First-principles data

Compound	Symmetry	System	Theory	Remark	Result
Mo(110), with half a layer of O in threefold hollows (2×1)	-	reaction SiMe3(NMe2) → C5H14NSi* + H* (by C-H scission, on the surface's metal atoms; SiMe3(NMe2) = (dimethylamino)trimethylsilane), 1.12 nm² cell	rev-vdW-DF2//r²SCAN+rVV10	not checked against measurements	annealed-surface reaction energy, separated reactants to adsorbed products -0.50 eV
amorphous mixed oxide of indium, gallium and zinc in the atomic proportions 1:2:1	-	Ga atom (neighbours O at 1.80, 1.86 and 1.92 Å; nearest metal Ga at 2.78 Å; 2.54 Å from the defect) with the most spin in its sphere at an O vacancy holding one H (charge 0; as H on metal; the missing O was bonded to 1 In, 1 Ga and 1 Zn; nearest metals In at 2.0 Å, Zn at 2.1 Å, Ga at 2.5 Å, Ga at 3.2 Å and Zn at 3.5 Å)	DFT-r2SCAN	not checked against measurements; a learned potential made the glass; this method's Ga and In couplings were 30 to 70% too small in two measured radicals; the isotropic part lacks core polarization; this form is never the stable one in HSE06	⁶⁹Ga isotropic hyperfine coupling constant 1330 MHz; ⁶⁹Ga principal hyperfine coupling (smallest in magnitude) 1258 MHz; principal ⁶⁹Ga hyperfine coupling constant of intermediate magnitude 1266 MHz; principal ⁶⁹Ga HFCC (largest in magnitude) 1466 MHz
a-GaF₃	-	reaction Ga(acac)3* → Ga vacancy + Ga(acac)3(g) at a top Ga atom (originally bonded to 5 F), surface unit cell of 1.39 nm²	rev-vdW-DF2//r²SCAN+rVV10	not checked against measurements; a state may be metastable; crowded by its periodic images; one site of one small amorphous model	E_des(etch product) 2.30 eV
fourth transition state in the aqueous cleavage of the Si-O bond of SiF3-OSi(OH)3 (a cluster model of SiO2) by H2PO4⁻	-	3 further explicit waters, etchant at 1 mol/L, associative path; at this point: H transfer	B3LYP-D4/C-PCM	-	internuclear distance of the scissile Si–O bond to the leaving group 1.861 angstrom; modulus of the imaginary frequency ωi 503 1/cm
zinc oxide (ZnO)	-	Pd interstitial defect (Pdᵢ)	DFT-r2SCAN	the spin is unsure; a lower state may be missing	number of unpaired spins in charge state +3 1; number of unpaired spins in charge state +1 1; number of unpaired spins in charge state 0 0.0; m_loc(Pd), q = +3, PAW-sphere projection 0.54 Bohr magnetons; m_loc(Pd), q = +1, PAW-sphere projection 0.57 Bohr magnetons
4H-SiC	P63mc	Fe on Si's site, 4H polytype, charge -2, spin 2, on the hexagonal site of Si, about Cs symmetry, nucleus: Si with 4 C at 1.81 to 1.91 Å, 3.08 Å from the atom with the most spin	DFT-HSE06	sensitive to the k-mesh; the isotropic part lacks core polarization	²⁹Si isotropic hyperfine coupling constant -5.33 MHz; b(²⁹Si) (A∥ = a + 2b) -0.56 MHz
nickel monoaluminide (NiAl)	Pm3̄m	unsupported (100) film with a thickness of 1.29 nm, made, 9 atomic layers thick, Al-terminated top and bottom, current in the [011] direction at 300 K	RPBE on rescaled r²SCAN geometries	not checked against measurements	ballistic conductance per unit width at E − EF = -0.2 eV 17.5 G₀/nm; ballistic conductance per unit width at E − EF = -0.1 eV 16.1 G₀/nm; ballistic conductance per unit width at E − EF = +0.1 eV 16.9 G₀/nm; ballistic conductance per unit width at E − EF = +0.2 eV 17.6 G₀/nm
divanadium nitride (V₂N)	P3̄1m	N-site Co (Co(N)), most stable of the symmetry-inequivalent sites, chemical-potential limits from the pure elements or the onset of spontaneous vacancies, other compounds neglected	DFT-r2SCAN	not checked against measurements	defect formation energy of dissolved Co, V-rich chemical potentials, bulk Co reference 2.28 eV; defect formation energy of dissolved Co, N-rich chemical potentials, bulk Co reference 5.57 eV
MgAl₂O₄ (amorphous)	-	reaction Mg-O + H2O → Mg-OH + H-O of one molecule with one Mg-O bond, attack at Mg in 5-fold O coordination, breaking a typical 2.08 Å bond to O, which has 1 Al and 3 Mg nearest neighbors and bond angles of 89°, 109° and 128° with that bond	r²SCAN on r²SCAN+rVV10 geometries	the same calculation in r2SCAN+rVV10 missed its lab check on reaction energies; a learned potential made the glass; other bonds change too; the search is unsure in glasses with a metal	ΔEr with respect to the isolated gas molecule and the empty glass host (exothermic if < 0) 0.93 eV
amorphous Si₄₆N₃₂C₂₆H₂₈ (SiCN:H, [H] = 21 at.%)	-	reaction Si-H + NH3 → Si-NH2 + H2 of one molecule with one Si-H bond, at one 1.49 Å bond picked as typical, with the attacked Si bonded to 1 H, 1 N and 2 C, and the leaving H to 1 Si, before the molecule comes	r²SCAN+rVV10	the glass is a bond-switching model	Bader effective charge of the Si being attacked 2.78 e; AIM charge on the departing hydrogen atom -0.68 e
single F-for-O substitution in an amorphous oxide with cation composition In:Ga:Zn = 4:1:1	-	oxygen position formerly bound to one zinc (2.02 Å) and three indium atoms (2.16, 2.16, 2.39 Å)	DFT-HSE06	a learned potential made the glass; not checked against measurements; one site in one model	O vacancy filling energy relative to ½F₂ (q = 0 empty, q = +1 filled, EF at the CBM, negative if exothermic) -4.82 eV; O vacancy filling energy relative to ½F₂ (q = +2 empty, q = +1 filled, EF at the CBM, negative if exothermic) -4.32 eV
a-Al₂O₃ with OH coverage of 7.2 nm⁻²	-	surface O atom (bonded to 2 Al; accepting an H bond from N; 2.3 Å below the adsorbate-free surface's top heavy atom) beside reacted Hf(NEtMe)4 (turned into C12H33HfN4 (with H from the slab, on O)), coverage = 0.45/nm2	HSE06 ΔSCF on r²SCAN+rVV10 geometries	its lab check passed, but had no case like this; one small patch, and a learned potential made the glass; the surface is metastable, as it has a lower form; other products may be lower	O 1s core-electron binding energy (CEBE) from the adsorbate-free substrate's vacuum level on a scale anchored to one measured line 535.26 eV; ΔBE(O 1s) vs. the substrate peak -0.73 eV
reaction Rh(C2H4)2(Cp)* + O* → Rh(C2H4)2* + cyclo[CH(O)CHCHCHCH]* on Rh(111)	-	-	harmonic transition-state theory on rev-vdW-DF2	this method missed its lab check on barriers; the barrier may be too low, as DFT didn't follow the whole path; a lower minimum lies just before the saddle; only an estimate, as no saddle converged	log10 k_fwd (s⁻¹ per site, unit coverages) at 200 °C 8.4; log10 k_fwd (s⁻¹ per site, unit coverages) at 300 °C 9.2; log10 k_fwd (s⁻¹ per site, unit coverages) at 400 °C 9.8
beta-silicon nitride	-	Si-site Hg (Hg(Si)), overall spin moment 1 μB when the defect charge is -3, 0 μB when it is -4	DFT-r2SCAN	it has rearranged away from the named sites; one charge is never the lowest (negative U); an unsure charge correction; such values missed their lab check	ΔE_rel at q = -3, initial geometry q = -4 0.91 eV; dimensionless Huang–Rhys coupling constant S for the defect relaxing in charge state -3 from its charge -4 geometry 37; energy of the effective phonon mode at charge -3, 1D configuration coordinate for the -3/-4 transition 20 meV; ΔE_rel at q = -4, initial geometry q = -3 0.94 eV; dimensionless Huang–Rhys coupling constant S for the defect relaxing in charge state -4 from its charge -3 geometry 38; energy of the effective phonon mode at charge -4, 1D configuration coordinate for the -3/-4 transition 20 meV
gas-phase ion-pair formation e⁻ + GeMeCl3 → GeCl3⁻ + CH3⁺ + e⁻	-	-	ωB97M-V//ωB97X-D3(BJ)	not checked against measurements	reaction threshold energy from thermochemistry at 0 K 9.21 eV
a 3-atom Sb cluster on α-cristobalite SiO2(101) with 4.9 F per nm²	-	lowest form found, unreacted with the surface	rev-vdW-DF2	the same calculation in r2SCAN+rVV10 missed its lab check	energy released per atom when isolated adatoms aggregate into the cluster (positive if exothermic) 1.84 eV; single-atom removal energy, referenced to an isolated adatom on the surface 2.28 eV; average energy per atom needed to remove all atoms of the cluster from the surface to vacuum as free atoms 2.00 eV
the gas-phase dissociative electron attachment e⁻ + InH2(NHtBu) → InH(NHtBu)⁻ + H	-	-	B2GP-PLYP-D3(BJ)//ωB97X-D3(BJ)	not checked against measurements	reaction threshold energy from thermochemistry at 0 K 1.38 eV
molybdenum disilicide (MoSi₂)	I4/mmm	(110) SF, fault vector 1/4[11̄1], 2% in-plane biaxial compressive strain	LDA on r²SCAN geometries	the same calculation in r2SCAN missed its lab check	planar fault energy 372 mJ/m²
SiCl4 adsorbed on GaN(0001), with H on three in four of the top Ga atoms	-	coverage 0.95 per nm², intact	RPBE-D3//r²SCAN+rVV10	not checked against measurements; the slab has an unscreened polarization field; at best metastable, as a reacted form is lower in r2SCAN+rVV10; a bond of the surface opens	adsorption energy, defined as E(adsorbate/surface) − E(surface) − E(free adsorbate) -0.56 eV
Al-doped SiGe (F-43m, 8.7×10²⁰ cm⁻³, 3.7% of Ge sites substituted)	-	ordered alloy, periodically repeated neutral dopants, lattice constants fixed at the undoped r2SCAN values, no SOC	DFT-r2SCAN	not checked against measurements	EV − EF (undoped host with the same number of holes in jellium) 0.328 eV
amorphous mixed oxide of indium, gallium and zinc in the atomic proportions 2:1:2	-	O vacancy (charge +1; the missing O was bonded to 1 In, 1 Ga and 1 Zn; nearest metals In at 2.1 Å, Zn at 2.2 Å, Ga at 2.5 Å, Zn at 3.4 Å and Zn at 3.5 Å)	HSE06 on r²SCAN geometries	not checked against measurements; a learned potential made the glass; it may ionize in a larger cell; this form is never the stable one in HSE06	overall ESR hyperfine broadening from In, Ga and H nuclei (standard deviation σ) 330.1 mT; standard deviation of the full EPR spectrum due to In, Ga and H hyperfine splittings excluding the largest-contributing nucleus 19.8 mT; normalized participation ratio of the spin density (~160-atom cell) 0.044
gas-phase reaction P(OtBu)3 → P(OH)(OtBu)2 + Me2C=CH2	-	-	transition-state theory on ωB97M-V//PBE0-D3(BJ)	not checked against measurements	log10 of the high-pressure-limit unimolecular rate constant k∞ in s⁻¹ at 200 °C -9.5; log10 of the high-pressure-limit unimolecular rate constant k∞ in s⁻¹ at 300 °C -5.3; log10 of the high-pressure-limit unimolecular rate constant k∞ in s⁻¹ at 400 °C -2.4
rock-salt MgO supercell with 1 of its 16 Mg atoms replaced by Be	-	(111) film at +2% biaxial strain, space group Cm, pseudocubic axes a ≤ b ≤ c, single domain at 0 K and fixed strain	DFT (LDA)	not checked against measurements; r2SCAN+rVV10 misses the rise in permittivity seen in real (Be,Mg)O films	through-thickness large-signal dielectric constant κ for a ±1 MV/cm field swing 10.3; out-of-plane ΔP at 1 MV/cm 0.83 μC cm⁻²; energy stored per unit volume at a through-thickness field of 1 MV/cm 0.41 J/cm³
gas-phase reaction PMe2 → PMe + Me	-	-	PBE0-D3(BJ)	-	P-C bond length to the leaving ligand in the reactant 1.839 angstrom; summed Wiberg-Mayer bond order to the departing ligand 1.02; relaxed force constant of the bond that breaks 285 N/m; total Bader charge of the departing ligand in the reactant complex -0.51 e; electronic dissociation energy to frozen fragments 334 kJ/mol
unsupported 6-cation-layer (001) slab cleaved from ferroelectric o-HfO₂ (Pca21)	-	polar axis along c, under -1.5% biaxial strain, 1 OH⁻ adsorbed on the positive surface and 1 H⁺ on the negative surface per 25 Å² cell	r²SCAN on r²SCAN+rVV10 geometries	not checked against measurements; rough, as the bare film leaves this phase	adsorption energy ΔE_ads of H₂O on the bare slab, normalized per pair of surface charges added (negative if stabilizing) -0.509 eV
aluminum arsenide (AlAs)	-	Al-site Cu (Cu(Al))	DFT-HSE06	this method missed its lab check on levels	emission FWHM at 300 K for electron capture in charge state -1 0.23 eV
the gas-phase dissociative electron attachment e⁻ + AlMe2(GeH3) → AlMe(GeH3) + CH3⁻	-	-	B2GP-PLYP-D3(BJ)//ωB97X-D3(BJ)	not checked against measurements	reaction threshold energy from thermochemistry at 0 K 3.42 eV
Mg-for-Al and O-for-N co-substitution pair at the (112̄0) 180° domain wall of wurtzite-structure AlN	-	armchair wall between inversion domains, defect charge 0, coordinates (0.333, 0.667, 0) and (0.333, 0.667, -0.5) referred to the nonpolar parent cell, one complex in 107 Å² of wall	r²SCAN+rVV10	-	distance from Mg to its nearest bonded neighbor at the lowest-energy domain-wall site 1.96 angstrom; Bader charge of Mg at its most stable site at the domain wall 1.70 e; distance from O to its nearest bonded neighbor at the lowest-energy domain-wall site 1.86 angstrom; Bader charge of O at its most stable site at the domain wall -1.79 e; shortest Mg bond length in the preferred domain 1.99 angstrom; net Bader charge of Mg in the lower-energy domain 1.70 e
aqueous-phase reaction of H2O with the hydrogen-terminated Si10 cage that cleaves the Si(OH)F-Si bond at an edge site representing the (100) surface	-	+3 explicit H2O, pure H2O, direct, no adduct	PBE0-D3(BJ)/SMD//B3LYP-D4	this method missed its lab check	effective activation Gibbs energy at 25 °C (maximum rise above the lowest preceding minimum, reactants included) 72.9 kJ/mol; log₁₀(k_TST/s⁻¹) per bond (pure H₂O, 25 °C) 0.0
the reaction Ir(C2H4)(Cp)* → Ir(C2H4)* + (Cp)* on IrAl(110)	-	-	non-spin-polarized r²SCAN+rVV10//rev-vdW-DF2	the same calculation in rev-vdW-DF2 missed its lab check; these minima needn't be the lowest	forward energy barrier measured from the nearest reactant-side minimum along the reaction path 0.815 eV; transition-state energy relative to the local minimum just after it on the reaction path 0.100 eV
product adduct in the gas-phase ligand-exchange reaction of Rh(CH₂CHCH₂)₃ with AlI₃ to give Rh(CH₂CHCH₂)₂I and Al(CH₂CHCH₂)I₂	-	total electron spin 0	PBE0-D3(BJ)//ωB97X-D3(BJ)	not checked against measurements	relative enthalpy at 298 K (vs. separated reactants) -111.4 kJ/mol
amorphous InZnO_x (In/Zn = 1/5)	-	Zn atom (neighbours O at 1.90, 1.91 and 1.96 Å; H at 1.71 Å; nearest metal Zn at 3.01 Å; 1.71 Å from the defect) at an O vacancy holding two H (charge +1; as two H on metals; the missing O was bonded to 4 Zn; nearest metals Zn at 1.8 Å, Zn at 1.9 Å, Zn at 2.3 Å, Zn at 2.4 Å and Zn at 3.1 Å)	LAK on r²SCAN geometries	a learned potential made the glass; the structure isn't a minimum in HSE06; this form is never the stable one in HSE06	local s spin magnetization inside the PAW sphere -0.003 electrons; atomic p spin population (PAW sphere) 0.020 electrons; local d spin magnetization in the PAW sphere 0.048 electrons